{"formula": "ZnNb2Se4", "sg": "C2/m", "xc": "r²SCAN", "mean Bader charge on zinc atoms [e]": 0.88, "mean Bader charge on niobium atoms [e]": 1.33, "mean Bader charge on selenium atoms [e]": -0.89}
{"formula": "NaCr₂Cl₆", "sg": "C2/m, monoclinic", "xc": "r2SCAN+U", "mean Bader charge on sodium atoms [e]": 0.90, "mean Bader charge on chromium atoms [e]": 1.56, "mean Bader charge on chlorine atoms [e]": -0.67}
{"formula": "Ba₅Au₄Zn", "sg": "P4/mmm, tetragonal", "xc": "r²SCAN", "mean Bader charge on barium atoms [e]": 1.20, "mean Bader charge on gold atoms [e]": -1.25, "mean Bader charge on zinc atoms [e]": -1.01}
{"formula": "Co₄RhPt₃", "sg": "C2/m, monoclinic", "xc": "r²SCAN", "mean Bader charge on cobalt atoms [e]": 0.36, "mean Bader charge on rhodium atoms [e]": -0.03, "mean Bader charge on platinum atoms [e]": -0.46}